Simulation summary

When CaZr2Zn6 (space group P6/mmm, no. 191) is calculated with r2SCAN, the size of the Zn NMR quadrupolar coupling C_Q is 18.2 MHz and the highest ν_NQR(Zn) is 5.21 MHz.

We ran r2SCAN+rVV10 on K2CaInSb2 (space group Ibam, no. 72) and found that its size of the Ca NMR quadrupolar coupling C_Q is 0.891 MHz, its highest ν_NQR(Ca) is 0.188 MHz, its electric field gradient V_zz at In is -3.55 ×10²¹ V/m², its electric field gradient asymmetry η at the indium nucleus is 0.27, its size of the In NMR quadrupolar coupling C_Q is 66.3 MHz and its highest ν_NQR(In) is 11.0 MHz.

When Sc2MgZn3 (space group P4/mmm, no. 123) is calculated with r2SCAN, the size of the Mg NMR quadrupolar coupling C_Q is 3.68 MHz and the highest ν_NQR(Mg) is 1.10 MHz.

When CaAu2Ga (space group P6_3/mmc, no. 194) is calculated with r2SCAN, the size of the Ga NMR quadrupolar coupling C_Q is 39.8 MHz and the highest ν_NQR(Ga) is 19.9 MHz.

When VMnP2 (space group Pmc2_1, no. 26) is calculated with r2SCAN, the size of the Mn NMR quadrupolar coupling C_Q is 23.8 MHz and the highest ν_NQR(Mn) is 6.83 MHz.

We ran r2SCAN on LaCu (space group Pnma, no. 62) and found that its size of the Cu NMR quadrupolar coupling C_Q is 34.0 MHz and its highest ν_NQR(Cu) is 17.1 MHz.

When EuHfRh2 (space group P4/mmm) is calculated with r2SCAN, the size of the Hf NMR quadrupolar coupling C_Q is 121 MHz, the highest ν_NQR(Hf) is 26.0 MHz, the electric field gradient V_zz at Rh is 1.63 ×10²¹ V/m² and the electric field gradient asymmetry η at the rhodium nucleus is 0.00.

We ran r2SCAN+rVV10 on C17H7BrMnNO4 (space group P-1) and found that its size of the Mn NMR quadrupolar coupling C_Q is 45.2 MHz, its highest ν_NQR(Mn) is 12.4 MHz, its electric field gradient V_zz at Br is 74.7 ×10²¹ V/m², its electric field gradient asymmetry η at the bromine nucleus is 0.08, its size of the Br NMR quadrupolar coupling C_Q is 557 MHz and its highest ν_NQR(Br) is 279 MHz.

We ran r2SCAN+U on NaCaCeF6 (space group P3, no. 143) and found that its size of the Ca NMR quadrupolar coupling C_Q is 0.323 MHz and its highest ν_NQR(Ca) is 0.069 MHz.

When Tl3Cu2CrF9 (space group C2/m, no. 12) is calculated with r2SCAN+U, the size of the Cr NMR quadrupolar coupling C_Q is 7.96 MHz and the highest ν_NQR(Cr) is 3.98 MHz.

We ran r2SCAN on ZrZnAl (space group P-6m2, no. 187) and found that its size of the Zn NMR quadrupolar coupling C_Q is 10.3 MHz, its highest ν_NQR(Zn) is 3.10 MHz, its electric field gradient V_zz at Al is 1.93 ×10²¹ V/m², its electric field gradient asymmetry η at the aluminum nucleus is 0.00, its size of the Al NMR quadrupolar coupling C_Q is 6.85 MHz and its highest ν_NQR(Al) is 2.06 MHz.

We ran r2SCAN+rVV10 on CuSbTe2 (space group Pnma, no. 62) and found that its size of the Sb NMR quadrupolar coupling C_Q is 212 MHz and its highest ν_NQR(Sb) is 63.4 MHz.